{"formula": "SrPd2Zn9", "sg": "#141", "xc": "DFT (r2SCAN)", "density [g/cm³]": 7.57, "energy above competing phases [meV/atom]": 6, "cohesive energy [eV/atom]": 2.29, "states at Fermi level [per eV per atom]": 0.49}
{"formula": "CdCr2S4 thiospinel", "xc": "DFT (r2SCAN)", "density [g/cm³]": 4.21, "energy above competing phases [meV/atom]": -38, "cohesive energy [eV/atom]": 3.85, "experiment": "density 4.259 g/cm³ (spinel, theoretical full density)"}
{"formula": "V2Ru2Ge", "sg": "#139", "xc": "DFT (r2SCAN)", "density [g/cm³]": 9.39, "energy above competing phases [meV/atom]": 66, "cohesive energy [eV/atom]": 5.52, "states at Fermi level [per eV per atom]": 0.53}
{"formula": "K5Na3Ta5Nb3O24", "sg": "P1", "xc": "DFT (r2SCAN)", "density [g/cm³]": 6.02, "energy above competing phases [meV/atom]": 12, "cohesive energy [eV/atom]": 6.22}